First-principles data

crystal, symmetry, system, theory, remark, result
palladium silicide (Pd2Si), P-62m, "Cr diffusion by exchange with a vacancy, substituting for Pd, as a complex with a vacant Pd site", RPBE on r2SCAN geometries, not checked against measurements; activation energies built on it missed their lab check, "barrier to migration parallel to the (001) plane 0.93 eV; Em (3D), upper bound 1.13 eV; highest transition-state energy among the impurity hops, referenced to the ground-state impurity–vacancy complex 0.87 eV"
Ta, Im-3m, Pd migration by the interstitial mechanism, optB86b-vdW on r2SCAN geometries, not checked against measurements; activation energies built on it missed their lab check, migration energy for three-dimensional diffusion 0.15 eV
tantalum boride (TaB2), P6/mmm, Ge_i diffusion, PBEsol on r2SCAN geometries, not checked against measurements, "barrier to migration parallel to the (001) plane 3.11 eV; Em (3D), upper bound 3.71 eV; dissolution energy of Ge at the rate-limiting saddle point (reference: bulk germanium) 12.94 eV; E_int − E_min, with E_int for the true interstitial and E_min for the lowest-energy form, on a host site 3.22 eV; Em for the direct interstitial mechanism, solute never residing on a host site 0.47 eV"
diffusion of the pair of substitutional Ta and a vacancy on Al sites in bulk CsCl-type IrAl, -, -, r²SCAN, not checked against measurements, migration activation energy 4.38 eV